First-principles data

Compound; Symmetry; Theory; Result
MgInGaTe2Se2; R3m, no. 160; r2SCAN+rVV10; "density 5.06 g/cm³; energy above competing phases 8 meV/atom; cohesive energy 3.33 eV/atom"
NF3; I-43m; r2SCAN+rVV10; "density 2.08 g/cm³; cohesive energy 2.39 eV/atom"
BeAl2Ta2O9; Cc, no. 9; DFT (r2SCAN); "density 6.82 g/cm³; energy above competing phases 62 meV/atom; cohesive energy 6.86 eV/atom"
BiSbTe4; P3m1, no. 156; DFT (r2SCAN); "density 6.62 g/cm³; energy above competing phases 16 meV/atom; cohesive energy 2.46 eV/atom"
TaMo2Sn; P4_2/mmc, no. 131; DFT (r2SCAN); "density 11.92 g/cm³; energy above competing phases 104 meV/atom; cohesive energy 5.65 eV/atom; states at Fermi level 0.45 per eV per atom"
Ti5Be2B8; Cmmm, no. 65; DFT (r2SCAN); "density 4.25 g/cm³; energy above competing phases 48 meV/atom; cohesive energy 6.25 eV/atom; states at Fermi level 0.24 per eV per atom"
BeAlB4; P6/mmm; DFT (r2SCAN); "density 2.82 g/cm³; energy above competing phases 102 meV/atom; cohesive energy 5.33 eV/atom; states at Fermi level 0.11 per eV per atom"
YZr2N3; P4/nmm; DFT (r2SCAN); "density 6.74 g/cm³; energy above competing phases 50 meV/atom; cohesive energy 6.89 eV/atom; states at Fermi level 0.25 per eV per atom"